Computed values

compound; space group; case; method; remark; result
zircon-type HfSiO4; -; beryllium at the silicon position, dopant-favourable growth limit, (Δμ_Be, Δμ_Si) = (-4.85, -7.1) eV with respect to the elements; r2SCAN with HSE06 band edges + a polaron self-interaction correction; not checked against measurements; charge-state -1 formation energy (EF at the VB maximum) 5.11 eV
tetragonal (P42/nmc) Hf0.5Zr0.5O2 co-doped with 3.12 at.% Sr and 3.12 at.% W (cation basis); -; zero external stress, random alloy modelled by one Hf15Zr15SrWO64 SQS; LDA; not checked against measurements; average high-frequency dielectric constant ε∞ 5.41
clean m-HfO2(001); -; Hf atom (bonded to 3 N and 5 C, and to 2 O of the surface) of intact adsorbed HfCp(NMe2)3, adsorption density 0.95 nm⁻²; r2SCAN ΔSCF on r2SCAN+rVV10 geometries; "its lab check passed, but had no case like this; the surface is metastable, as it has a lower form; partly dissociated, with a bond stretched by over 18%; a bond of the surface opens; less sure for a transition metal in a compound"; "XPS chemical shift of Hf 4f7/2 from the substrate component -0.76 eV; initial-state contribution to the substrate-referenced hafnium 4f7/2 binding-energy shift -0.50 eV; ΔBE_final(Hf 4f7/2) vs. substrate peak -0.26 eV"
OH-covered β-Ga2O3(010) (terminal hydroxyl density 5.8 nm⁻², bridging hydroxyl density 5.8 nm⁻²); -; "C atom (in C2H6GaO; bonded to 3 H and Ga) of the adsorbed product of the step O-GaMe2* + N2O → O-GaMe(OMe)* + N2 (earlier: GaMe3 binds at O-H and loses Me as CH4), adsorption density 0.73 nm⁻²"; PBEsol ΔSCF on r2SCAN+rVV10 geometries; "its lab check passed, but had no case like this; the product may have lower forms"; C 1s core-level binding energy (CLBE, from the surface's pre-adsorption vacuum level, aligned to one measured peak) 289.68 eV
O vacancy in the vicinity of the a-SiO2/a-La2O3 interface; -; within a-La2O3, 5.8 Å beyond interface 2, first shell of 3 La; HSE06; one site in one model; "net spin magnetic moment in charge state 0 0.00 Bohr magnetons; nearest La–La spacing across the vacancy for q = 0 3.60 Å; largest local magnetic moment by Hirshfeld analysis, on La, charge state 0 -0.20 Bohr magnetons"
amorphous InGaZnO4 (cooled at 3 K/ps); -; In atom (bonded to 6 O at 2.10 to 2.55 Å), defect-free, quenched sample 6; r2SCAN with semicore states; "such values missed their lab check, which had only other elements; a learned potential made the glass; the sign means little, as η is near 1"; ¹¹⁵In quadrupole coupling C_Q (eQV_zz/h) 265 MHz
polar Pca2_1 Hf0.5Zr0.5O2(111) slab between the (0001) faces of two ruthenium electrodes shorted together; -; 6 cation planes thick, ordered alloy, hcp Ru strained to fit the film, abrupt single-domain model, polarization counted from cubic fluorite, with In in place of all the outermost cations and 1/2 O removed for each outermost cation at its top interface, polarized away from the top interface; RPBE on r2SCAN+rVV10 geometries; not checked against measurements; Δ(E_CBM − EF) at the top interface relative to the stoichiometric termination 0.82 eV
reactant complex of the gas-phase ligand exchange Ti(N(CH3)2)4 + Al(CH3)2Cl → Ti(N(CH3)2)3Cl + Al(N(CH3)2)(CH3)2; -; multiplicity = 1; PW6B95-D3(BJ)//ωB97X-D3(BJ); not checked against measurements; relative enthalpy at 298 K (vs. separated reactants) -132.9 kJ mol⁻¹
gaseous Cr(C9H14Si)2 (C9H14Si has SMILES C[Si](C)(C)c1ccccc1); -; from the solid, SG P212121, 4 formula units in the primitive cell; r2SCAN on an unrelaxed geometry taken from a crystal; -; "energy difference E(S = 1) minus E(S = 0) 126 kJ mol⁻¹; energy difference E(S = 2) minus E(S = 0) 351 kJ mol⁻¹"
bare (111)-oriented Ir; -; band of the Ir-H stretch of IrH bonded to 9 Ir (one mode per cell) at the reacting site before the step Et* + H* → C2H6 (earlier: C2H6 dissociates at a bond to H), 1.0 nm² supercell; r2SCAN+rVV10; -; "mean bond length ⟨r⟩ of the stretching bonds 1.591 Å; longitudinal Cartesian force constant between the bonded atoms 16.6 eV/Å²"
Si3H8* → SiH3SiH2SiH2* + H* step on Si-terminated CoSi2(111) at a CO precoverage of 3.6 nm⁻²; -; 1.12 nm² surface supercell; RPBE//rev-vdW-DF2; "the clean surface's value is doubtful; it binds differently on the clean surface"; transition-state energy relative to that on the clean surface, both referenced to the gas phase 0.61 eV
hydroxylated α-cristobalite SiO2(101) (single silanols, 4.9 OH/nm²); -; "Si atom (in a molecule with no bond to the surface; bonded to 3 O and C) of intact adsorbed Si(nPr)(OMe)3, adsorption density 0.61 nm⁻²"; r2SCAN+rVV10; -; "shortest Si–O bond 1.63 Å; largest bonded Si–O distance 1.64 Å; Si-C bond distance 1.85 Å; height h above the top non-H atom of the adsorbate-free slab 2.1 Å"
Ni(111) (clean surface); -; ordered monolayer of the phosphonic acid C2H7O3P (R-PO(OH)2 → RPO3H* + ½ H2, R = ethyl), molecular coverage 3.21 nm⁻², 1 per periodic cell; rev-vdW-DF2; this kind of calculation missed its lab check; ML thickness (top atom of uncoated substrate to top atom of film, leaving out H) 4.4 Å
HfCp(NMe2)3 adsorbed on θ-TaN(0001), with a full layer of NH in the places of the next N; -; molecular adsorption, coverage 1.12 nm⁻²; r2SCAN+rVV10; an idealized termination; "deformation energy of the surface 0.03 eV; adsorbate distortion energy 0.08 eV; interaction energy (E_int) of the distorted fragments, adsorbate and surface -1.00 eV; non-local van der Waals contribution to the adsorption energy -0.84 eV"
layered hexagonal AlN co-doped with 16.7 cat% Mg and 16.7 cat% Sn, held flat; -; zero external stress, random alloy modelled by one Al32Mg8Sn8N48 SQS; LDA; the same calculation in HSE06 missed its lab check; calculated E_gap (counting any defect levels) 1.39 eV
wurtzite GaN; P6_3mc, No. 186; pair made of calcium at the gallium position and iron at the gallium position, charge -1, spin 5/2, about Cs symmetry, nucleus: Ga with 4 N at 1.90 to 1.96 Å, 3.21 Å from the atom with the most spin, mean of 2 alike; HSE06; the isotropic part lacks core polarization; "Fermi contact term for ⁶⁹Ga 9.05 MHz; ⁶⁹Ga anisotropic hyperfine parameter b (A∥ = a + 2b) 1.48 MHz"
regular Si-O bond near the interface of SiO2-covered polar Al0.25Ga0.75N faces; -; 1.6 Å into the amorphous SiO2 from interface 1, the metal face, (0001), of Al0.25Ga0.75N against SiO2, total charge 0, reaction: Si-O + HF → Si-F + H-O; RPBE + transition-state theory with a kT/h prefactor; "one path at one site in one model; may include a change elsewhere in the stack; not checked against measurements"; "common logarithm of the forward rate coefficient in s⁻¹, with zero-point correction, at 125 °C -9.1; common logarithm of the forward rate coefficient in s⁻¹, with zero-point correction, at 400 °C 0.1; base-10 logarithm of the reverse rate constant (s⁻¹) including zero-point energy at 125 °C -21.0; base-10 logarithm of the reverse rate constant (s⁻¹) including zero-point energy at 400 °C -6.9"
unsupported 8-cation-layer Hf0.5Zr0.5O2 (011) slab cleaved from the monoclinic P21/c phase; -; Hf and Zr planes interleaved one by one, top and bottom faces each gaining 1 O as peroxide per 38 Å² cell; r2SCAN+rVV10; not checked against measurements; Δd_7,8/d_bulk (cation layers counted from the higher-vacuum-level face) -11.1 %
the transition state for diffusion of H into the Mo(100) surface; -; the most weakly bound atom of an adsorbed layer of 10.1 H atoms/nm² (8 per cell), with the others left on the surface, between its most stable site on the surface and that up to 2.15 Å deep; rev-vdW-DF2; the saddle leads to a state with another adatom moved; "wavenumber ν̃ of the lower of two localised H modes across the path in a static lattice 1547 cm-1; upper transverse-mode frequency of hydrogen in the rigid-lattice approximation 1723 cm-1"
Zn2SnO4 (P4122) doped to 1.5×10²¹ cm⁻³ with Ti on the Zn sublattice (6.25% of sites); -; neutral dopant in a periodic supercell, site coordinated by 6 O, undoped r2SCAN lattice parameters, site symmetry 2, without SOC; LAK on r2SCAN geometries; not checked against measurements; "Ti d-band center (minority spin, in the conduction band) relative to the valence band maximum 5.04 eV; bottom of the minority-spin Ti d level in the conduction band above the valence band edge 4.49 eV; top of the minority-spin Ti d level in the conduction band above the valence band edge 5.84 eV; occupancy f of the Ti-d level in the CB (minority spin) 0.0 %; fraction on the titanium atom of the minority-spin Ti d level in the conduction band 65 %"
non-crystalline Ga-Zn oxide of metal composition Ga:Zn = 2:1; -; "Ga atom (bonded to 4 O; 3.12 Å from the defect) at an O vacancy with one H 2.3 Å away (charge -1; as H on metal; the missing O was bonded to 2 Ga and 1 Zn; the metals nearest to the vacant site are Zn at 1.2 Å, Ga at 1.7 Å, Ga at 2.5 Å, Ga at 3.0 Å and Ga at 3.1 Å)"; LAK on r2SCAN geometries; "such values missed their lab check; a learned potential made the glass; metals trap two of the electrons"; nuclear quadrupole coupling constant C_Q of ⁷¹Ga 16.4 MHz
the aqueous cleavage of the Si-O bond of Si(OH)F2-OSiH3 (a cluster model of SiO2) by OH⁻; -; 6 further explicit waters, etchant at 1 mol/L, an alternative to the lowest path found, associative path; ωB97M-V/SMD//B3LYP-D4; this method missed its lab check; activation free energy at 25 °C (largest rise from the reactants or any earlier minimum) 65.3 kJ mol⁻¹
Be-substituted GaAlAs2 (P-4m2, 12.5% of the Al sublattice, dopant concentration 1.4×10²¹ cm⁻³); -; non-SOC calculation, ordered alloy host at its undoped r2SCAN lattice constants, periodic neutral impurity array; r²SCAN; the same calculation in HSE06 missed its lab check; "calculated energy gap change of the dopant-free host with an equal number of holes in a homogeneous neutralizing background 0.026 eV; optical bandgap increase of the undoped host with as many holes in a homogeneous neutralizing background 0.409 eV; Drude effective mass of the pure host with as many valence-band holes on a homogeneous negative background 0.514 mₑ; unscreened plasma frequency ħω_p (undoped host, same hole density, compensating jellium) 1.92 eV"
a-InGaZnO (In:Ga:Zn = 1:4:1); -; "O atom (bonded to 2 In, 1 Ga and 1 Zn; 3.47 Å from the defect) at an O vacancy holding one H (charge -1; as H on metal; the missing O was bonded to 2 Ga; nearest metals Ga at 1.9 Å, Ga at 2.3 Å, Zn at 2.6 Å, Ga at 2.9 Å and Zn at 3.0 Å)"; LAK on r2SCAN geometries; "such values missed their lab check; a learned potential made the glass; metals trap two of the electrons, and in HSE06 such forms are almost never as stable as charge +1"; ¹⁷O quadrupole coupling C_Q (eQV_zz/h) -3.21 MHz